First-principles data

Task: estimate the r2SCAN meta-GGA result for the (100) facet of KMoPO5Cl [P4/nmm] (9.7 Å slab).
Answer: ionization energy 5.69 eV

Task: estimate the DFT-LDA result for a neutral Cu vacancy (14-fold site) in YCu6Ge2 [P4/mmm] (36-atom cell).
Answer: DOS within ~0.4 eV of EF 0.335 states/eV per atom

Task: estimate the HISS result for the (100) facet of RbKSb2S4 [C2] (11.4 Å slab).
Answer: computed direct band gap 2.734 eV

Q: What does GGA-PBEsol give for Li2YLuS4 [I-4m2]?
A: The polycrystalline longitudinal sound velocity is 5.149 km/s, the transverse elastic wave velocity in the polycrystal is 3.066 km/s and the elastic Debye temperature θD is 376.6 K.

Q: What does HSE06 hybrid DFT give for the (110) facet of VWGeSi3 [P4mm] (11.3 Å slab)?
A: The work function φ is 4.16 eV.

Task: estimate the r2SCAN meta-GGA result for clinopyroxene NaFeGe2O6 (remark: not the ground state).
Answer: net magnetization 0.50 μ_B/atom

Q: What does GGA-PBEsol give for the (001) surface of NbAu4 [I4/mmm] (10.2 Å film)?
A: The work function φ is 5.13 eV.

Task: estimate the DFT-LDA result for Mg2HgSe3 [Cc].
Answer: me* 0.11 m0

Task: estimate the HSE06 hybrid DFT result for the (100) facet of TiVC [I-4m2] (8.2 Å slab).
Answer: DOS within ~0.2 eV of EF 0.389 states/eV per atom

Q: What does optB88-vdW give for a neutral Sr vacancy in Na2SrO2 [P-3m1] (45-atom cell)?
A: The total spin moment per cell is 1.999 Bohr magnetons and the maximum local spin moment is 0.177 Bohr magnetons.

Task: estimate the optB88-vdW result for NaLi2H3N2 [Pm].
Answer: computed widest band gap in the vicinity of the Fermi level 1.243 eV and computed occupied-unoccupied gap 1.243 eV

Q: What does mTASK give for Cs3K2NaP3H3 [R3] (remark: doubtful)?
A: The hole eff. mass (directional harmonic avg.) is 3.295 m0.